## free-standing (110) slab of polar orthorhombic (Pca21) ZrO2 with 3 cation layers, polar axis ∥ c, adsorbate-free
one-shot HSE06 on r2SCAN+rVV10 orbitals and geometries results
remark: not checked against measurements
energy of the crystal that it was cut from relative to the bulk monoclinic (P21/c) phase: 62.4 meV per cation

## free-standing (111) slab of nonpolar orthorhombic (Pbcn) Hf0.5Zr0.5O2 with 2 cation layers, 4.9 x 5.7 x 5.2 Å reference cell for hkl, interleaved Hf and Zr planes, uncovered surfaces
one-shot HSE06 on r2SCAN+rVV10 orbitals and geometries results
remark: not checked against measurements
energy of the crystal that it was cut from relative to the bulk monoclinic (P21/c) phase: 82.2 meV per cation

## free-standing (111) slab of polar orthorhombic (Pca21) HfO2 with 5 cation layers, polar axis [001], (1×2) surface cell of 90 Å² with 1 × (F⁻ adsorbed on the P+ surface, F substituted for O on the P− surface)
PBEsol on r2SCAN+rVV10 geometries results
remark: not checked against measurements
energy of the crystal that it was cut from relative to the bulk monoclinic (P21/c) phase: 60.0 meV per cation
vacuum level at the polarization's positive face minus that at its negative face: -0.64 eV